Simulation summary

Ru2NiPt8Au (space group Pmm2) (2:2 superlattice) was studied in r2SCAN, where its computed electronic band gap equals 0.00 eV.
Within PBEsol, Nb4Cr2IrRh (space group P4/mmm) (1:1 superlattice) is found to have a density of states within about 0.4 eV of the Fermi energy of 0.765 states/eV per atom.